Computed values

Task: estimate the MACE-MPA-0 (machine-learned potential) result for O4TiV [I-4m2] (Imm2 before geometry optimization).
Answer: atomic volume 12 A^3/atom

Task: estimate the rigid-ion Morse (force field) result for Mg2Zn3O5 [Imm2] (-2.25% biaxial strain in the (001) plane, other dimensions held).
Answer: strain energy per atom 11.40 meV per atom and average in-plane stress (σxx + σyy)/2 (tensile > 0) -7.236 GPa

Task: estimate the optB88-vdW result for InAlO2 [R-3m] (remark: doubtful: it includes the strain energy of another functional's geometry).
Answer: heat of formation -2.2 eV per atom

Q: What does PET-OMat-S (machine-learned potential) give for ordered Sn0.5Ge0.5Se [P2_1/m] (ordered, space group Pm, 0% unlike pairs) (remark: doubtful: it includes the strain energy of another functional's geometry)?
A: The configurational energy (Pmc21 ordering taken as zero) is 6.584 meV per atom.

Task: estimate the DFT-PBEsol result for Li2O6PTa [R3].
Answer: directionally averaged hole effective mass (harmonic mean) 2.267 m_0, arithmetic mean of the Voigt and Reuss shear moduli 136.0 GPa, Young's modulus (Voigt–Reuss–Hill average) 328.0 GPa, second-order elastic constant C11 349.1 GPa and second-order elastic constant C12 53.99 GPa

Task: estimate the DFT-PBE result for O6RbTe2 [Fd-3m] (remark: without LO-TO splitting).
Answer: highest Γ-point phonon frequency 541 cm^-1

Q: What does PBE0@PBE give for Ga2GeMgN4 [I-4]?
A: The calculated band gap is 3.9 eV.

Task: estimate the DFT-PBEsol result for C3NbTaV [P-3m1] (ordered, space group P-3m1, 0% unlike pairs).
Answer: calculated band gap 0.0 eV

Task: estimate the PET-OMat-S (machine-learned potential) result for N2SiZn [R3m].
Answer: atomic volume 11 A^3/atom

Q: What does WC give for ClCoMgP [I-4m2] (remark: not the ground state)?
A: The max. atomic spin moment ms is 1.767 Bohr magnetons.

Task: estimate the EAM (force field) result for AlCu [P-6m2] (+1% uniaxial strain along [1-100]).
Answer: strain energy per atom 0.502 meV per atom and σ (uniaxial, tension positive) 1.206 GPa

Task: estimate the SevenNet-l3i5 (machine-learned potential) result for BaCaO6Zr2 [Imm2].
Answer: heat of formation -3.2 eV per atom

Q: What does EAM (force field) give for Ru (+1.5% (10-10) biaxial strain)?
A: The strain energy per atom is 5.164 meV per atom and the average in-plane stress (σxx + σyy)/2 (tensile > 0) is 3.865 GPa.

Task: estimate the DFT-PBE result for Ag3NbO4 [C2/c].
Answer: heat of formation -1.2 eV per atom

Q: What does DFT (LDA) give for ordered Zr0.375Hf0.625Si [Pmm2] (pressure: 2 GPa)?
A: The electronic density of states near the Fermi level (within about 0.4 eV) is 0.475 states/eV per atom.

Task: estimate the MS2 result for ordered RbBr0.75Cl0.25 [Pm-3m].
Answer: calculated band gap 5.0 eV